DFT results

When a free-standing (001) film of 6 cation layers cut from tetragonal (P42/nmc) HfO2 (indexed on a 3.6 × 3.6 × 5.2 Å cell, with 2 NH3 taken up on each face per 25 Å² cell) is calculated with LDA on r2SCAN+rVV10 geometries (remark: not checked against measurements; the bare film is only metastable; it may have no barrier to the lower form; only metastable), the energy of adsorption on the initially bare film, per NH3 (negative when energetically favoured) is -1.232 eV.